Computed values

| compound | symmetry | system | method | QTAIM charge of Te in the site adjacent to the fault plane [e] | d<sub>NN</sub>(Te), site closest to fault plane [Å] | tellurium Bader net charge away from the fault (bulk-like site) [e] | shortest bond length of Te in the bulk-like region away from the fault [Å] | relaxation volume far from the fault [Å³] |
|---|---|---|---|---|---|---|---|---|
| Mo | Im-3m | Te on Mo's site at the top of the slip by 1/2[11-1] on (112) | r²SCAN | -0.66 | 2.761 | -0.69 | 2.786 | 3.8 |